Q: What does r2SCAN+U give for Cr2P5O16 (space group P2/c, monoclinic)?
A: The elastic constant (C44) is 33.2 GPa, the elastic constant (C55) is 44.5 GPa, the elastic constant (C66) is 38.1 GPa, the elastic constant (C15) is -2.5 GPa, the elastic constant (C25) is -10.7 GPa and the elastic constant (C35) is 2.3 GPa.

Q: What does r2SCAN give for ZrAu4Al3 (space group R-3m, rhombohedral)?
A: The volume is 17.2 Å³ per atom.

Task: estimate the r2SCAN result for Ir5InGa4 (space group P4/mmm).
Answer: electrons per atom (filled shells, Ir 5d) 8.1, band centre from the Fermi level (filled shells, Ir 5d) -3.29 eV, electrons per atom (filled shells, In 5s) 0.9, band centre from the Fermi level (filled shells, In 5s) -7.35 eV, electrons per atom (filled shells, In 5p) 2.1 and band centre from the Fermi level (filled shells, In 5p) -4.71 eV

Q: What does r2SCAN give for triclinic CuWO4?
A: The elastic constant (C24) is -21.7 GPa, the elastic constant (C25) is -22.1 GPa, the elastic constant (C26) is -56.3 GPa, the elastic constant (C34) is -28.3 GPa, the elastic constant (C35) is -47.6 GPa and the elastic constant (C36) is -13.3 GPa.

Task: estimate the r2SCAN result for Al3Cm3Si3O12N2 (space group C2, monoclinic).
Answer: energy above hull 4 meV/atom, cohesive energy 6.53 eV/atom, density 7.04 g/cm³, net moment 7 μB per formula unit and formation energy with spin-orbit coupling -3.054 eV/atom

Q: What does r2SCAN+rVV10 shifted to the HSE06 gap give for La3AuS6 (space group P-1, triclinic)?
A: The theoretical onset above band gap is 0.22 eV, the onset of direct absorption at 10 per μm is 2.29 eV, the direct absorption at 589 nm is 5.5 per μm and the efficiency of an ideal solar cell 0.5 μm thick by direct absorption is 21.6 %.

Q: What does r2SCAN+rVV10 give for TaV2Se2S4 (space group P3m1)?
A: The sizes of spin moments (with spin-orbit coupling, Ta) is 0.23 μB, the sizes of spin moments (with spin-orbit coupling, V) is 1.00 μB and the net spin moment (with spin-orbit coupling) is 0.52 μB per formula unit.

Q: What does r2SCAN give for MgPtGa (space group P63/mmc)?
A: The width of hyperbolic range is 0.00 eV and the mean interband ε2 from 800 to 2500 nm is 37.